First-principles data

Crystal & Case & Method & Remark & Result \\
\hline
dissociation of adsorbed AlCl$_{2}$ into adsorbed AlCl and Cl on Ir(111) & - & r2SCAN+rVV10//rev-vdW-DF2 & the same calculation in rev-vdW-DF2 missed its lab check & activation energy from the adsorbed reactant 0.38 eV \\
the reaction CHNH2* → CHNH* + H* on Hf/N-terminated HfN(100) & - & rev-vdW-DF2 & this method missed its lab check & activation energy from the adsorbed reactant 0.54 eV \\
reaction Ru(dmbd)(CO)3* → Ru(CH3C(CH)C(CH2)CH3)(CO)3* + H* on Ru(10-15) & dmbd: 2,3-dimethylbutadiene & rev-vdW-DF2 & this method missed its lab check; it probably has a faster way to split & activation energy from the adsorbed reactant 1.26 eV; apparent activation barrier, referenced to the gas-phase reactant -2.85 eV \\
bond scission in adsorbed C$_{2}$H$_{2}$ yielding CHC* + H* on the Ni/Si termination of NiSi(010) (Miller indices for b < a < c) & - & rev-vdW-DF2 & this method missed its lab check & activation energy from the adsorbed reactant 1.46 eV; apparent activation barrier, referenced to the gas-phase reactant -1.31 eV \\
Rh(PF$_{3}$)$_{3}$* fragmentation step giving Rh(PF$_{3}$)$_{2}$* + PF$_{3}$* on a RhAl(110) slab with an Al/Rh mixed termination & - & r2SCAN+rVV10//rev-vdW-DF2 & the same calculation in rev-vdW-DF2 missed its lab check & activation energy from the adsorbed reactant 0.67 eV \\
reaction Ru(acac)(CO)* → Ru(acac)* + CO* on Ru/Si-terminated CsCl-type RuSi(110) & acac: acetylacetonate & optB88-vdW//rev-vdW-DF2 & the same calculation in rev-vdW-DF2 missed its lab check & activation energy from the adsorbed reactant 0.81 eV \\
Si$_{2}$H$_{6}$(ads) → SiH$_{3}$SiH$_{2}$(ads) + H(ads) on Rh(111) at a Si precoverage of 9.9 nm⁻² & surface cell area 1.01 nm² & r2SCAN+rVV10//rev-vdW-DF2 & the same calculation in rev-vdW-DF2 missed its lab check on clean surfaces' barriers; the slab's lower magnetic state isn't used & activation energy from the adsorbed reactant 0.16 eV; reverse activation barrier from the separately adsorbed products 1.58 eV; apparent activation barrier, referenced to the gas-phase reactant -0.24 eV \\
*RuCl$_{2}$ → *RuCl + *Cl on RuAl(100) (Al-terminated) & - & r2SCAN+rVV10//rev-vdW-DF2 & the same calculation in rev-vdW-DF2 missed its lab check & activation energy from the adsorbed reactant 0.48 eV \\